- zinc-blende GaAs in F-43m, vacancy of Ga, charge -1, spin 1, about C3v symmetry, nucleus: As with 3 Ga at 2.44 to 2.46 Å, with the most spin, mean of 3 alike: HSE (remark: probably depends on the cell's size; the isotropic part lacks core polarization; in a test radical the isotropic part was over 25% off the all-electron value) ⁷⁵As A-tensor principal value closest to zero 142 MHz, ⁷⁵As A-tensor principal value (second largest in magnitude) 146 MHz, principal HFCC A(⁷⁵As), greatest in magnitude 325 MHz
- α-quartz SiO2, pair made of a F-on-O substitution and an As-on-Si substitution, charge +1, spin 1/2, about C1 symmetry, nucleus: As with 3 O at 1.69 to 1.72 Å, part of the defect and with the most spin: HSE (remark: this charge is never the stable one; the isotropic part lacks core polarization; in a test radical the isotropic part was over 25% off the all-electron value) ⁷⁵As A-tensor principal value closest to zero 3270 MHz, ⁷⁵As A-tensor principal value (second largest in magnitude) 3274 MHz, principal HFCC A(⁷⁵As), greatest in magnitude 3679 MHz